Ca₂HfTaN₄ (calcium hafnium tantalum nitride) (No. 10) | r2SCAN+rVV10 | calculated bandgap energy 0.00 eV
Ta-Pd compound TaPd (No. 129), biaxially strained by -1.5% in the (001) plane | HISS | cell volume per atom 16.1 Å³ per atom
BaW₂Se₆ (barium tungsten selenide) (No. 12) | PBEsol | modulus of rigidity (Hill average) 14.75 GPa | Hill-averaged Young's modulus 39.38 GPa | Poisson's ratio (Hill) 0.335 | polycrystalline P-wave velocity 3.009 km s⁻¹ | polycrystalline shear wave velocity 1.499 km s⁻¹
B₇N₅P₂ (No. 119), at 10 GPa | TASK | calculated lowest direct band-gap energy E_dir 1.370 eV
ScGaAl₂N₄ (scandium gallium aluminum nitride) (No. 99), at 2 GPa | M08-HX | calculated lowest direct band-gap energy E_dir 4.683 eV
In-Sn compound InSn₇ (No. 121) | HSE06 | calculated bandgap energy 0.00 eV
YScIn2N4 (P4mm) | PBEsol | cell volume per atom 12.7 Å³ per atom
Cd₂PbSSe₂ (No. 164) | r²SCAN | directionally averaged hole effective mass (harmonic mean) 0.500 m₀